Simulation summary

Compound & Space group & Case & Functional & Result \\
\hline
FeNiB2 & Amm2 & (010) surface, 5.7 Å film & PBEsol & density of states within about 0.2 eV of the Fermi level 0.532 states/eV per atom; spin polarisation near the Fermi level -23.78 %; largest spin moment on one atom 1.907 μB \\
Fe3GaO6 & R3 & Ge substituting for Ga, 1 in 4 & PBE & net spin moment of the cell 19 μB; largest spin moment on one atom 3.747 μB \\